G0W0@r2SCAN run on monoclinic thallium aluminum iodide TlAlI₄ in P2₁/m, monoclinic finished: calculated Eg (G0W0) = 4.73 eV
G0W0@r2SCAN run on tetragonal lithium gallium titanium sulfide LiGaTiS₄ in I4̄, tetragonal finished: calculated Eg (G0W0) = 2.86 eV
G0W0@r2SCAN run on WMo2O9 in P21/m finished: calculated Eg (G0W0) = 3.33 eV
G0W0@r2SCAN run on Ba3Ga2O5Br2 in I4/mmm finished: calculated Eg (G0W0) = 2.91 eV
G0W0@r2SCAN run on monoclinic niobium molybdenum oxide Nb₂Mo₂O₁₁ in C2/m, monoclinic finished: calculated Eg (G0W0) = 3.70 eV
G0W0@r2SCAN run on MoO3 in Ima2 finished: calculated Eg (G0W0) = 3.46 eV; vs experiment: MoO3 (Pnma): band gap 2.9 eV (crystalline)
G0W0@r2SCAN run on orthorhombic TlBiO₂(NO₃)₂ in P222₁, orthorhombic finished: calculated Eg (G0W0) = 2.94 eV
G0W0@r2SCAN run on monoclinic SbO(AsO₄) in C2/c, monoclinic finished: calculated Eg (G0W0) = 4.96 eV
G0W0@r2SCAN run on orthorhombic NbOCl₂F in Cmc2₁, orthorhombic finished: calculated Eg (G0W0) = 3.75 eV
G0W0@r2SCAN run on monoclinic lead indium fluoride PbInF₇ in P2₁, monoclinic finished: calculated Eg (G0W0) = 5.60 eV
G0W0@r2SCAN run on monoclinic SbO(PO₄) in C2/c, monoclinic finished: calculated Eg (G0W0) = 6.15 eV
G0W0@r2SCAN run on TlSbF8 in P21 finished: calculated Eg (G0W0) = 5.30 eV